HSE06 gives TlInF₃ in I4/mmm a theoretical minimum direct energy gap of 4.425 eV.

r²SCAN+SOC gives a zinc substitutional on tungsten (Zn_W) in tungsten diarsenide in C2/m (1 of 12 replaced) a DOS near EF (about ±0.4 eV) of 0.369 states/eV per atom.

r2SCAN gives the (010) CrRh₂ surface in Cmcm (13.7 Å slab) an E_vac − EF of 4.97 eV.

PBEsol gives Zr3IrRhNiAl3 in P3 a DOS near EF (about ±0.4 eV) of 0.525 states/eV per atom.

PBEsol predicts that TiHf2NbC4 in R3m has an E_f of -0.89 eV per atom.

r2SCAN gives Ba3In2Bi2Sb2 in Cm a density of 6.301 g/cc, a mean nearest-neighbor separation of 3.155 Å, a cell parameter a of 17.90 Å, a lattice parameter b of 4.843 Å, a c of 8.364 Å and a conventional unit-cell parameter β of 108.7 °.

HSE06+D3 gives a sheet of dibismuth tritelluride in R3m (1L nanosheet) a cleavage energy Ecl of 0.23 J/m2.

PBEsol gives a (001) film of moly disilicide (approximately 8 Å thick, with Ge on the outermost Si sites) a mean nearest-neighbor separation of 2.596 Å, a distance between the outermost atomic planes of 6.630 Å and a distance from a substituted site to the nearest host atom in the film of 2.653 Å.

PBEsol gives InAl₃N₂P₂ in P3m1 a volume of 16.0 Å^3/atom.

HSE06+D3 predicts that a sheet of magnesium diiodide in R-3m (layer count 3) has an ionization energy of 7.06 eV.

r2SCAN predicts that the (11-20) MgYNi₂Ga₂ surface in P-3m1 (6.2 Å slab) has a DOS near EF (about ±0.2 eV) of 0.591 states/eV per atom.

HSE06 gives Co₅Cu₂Al₇ in P4/mmm a DOS near EF (about ±0.4 eV) of 0.241 states/eV per atom.

HSE06 gives the (110) Ti₅Se₄ surface in I4/m (20.3 Å slab) a theoretical Eg of 0.00 eV.

r²SCAN+rVV10 predicts that InAlGaAs₂Sb in P1 has an E_f of -0.36 eV per atom.

r2SCAN predicts that a magnesium substitutional on manganese (Mg_Mn) in MnCo₂Sn in Fm-3m (1 of 8 replaced) has a DOS near EF (about ±0.4 eV) of 0.589 states/eV per atom, a DOS spin polarization near EF of -7.30 %, a net spin magnetisation per cell of 37.57 Bohr magnetons and a largest atomic spin magnetic moment of 3.514 Bohr magnetons.

r2SCAN gives the (110) ScPt₂Zn surface in P4/mmm (7.0 Å slab) a mean nearest-neighbor separation of 2.681 Å, a vertical distance between the film's topmost and bottommost nuclei of 4.806 Å and a shortest interatomic contact of 2.600 Å.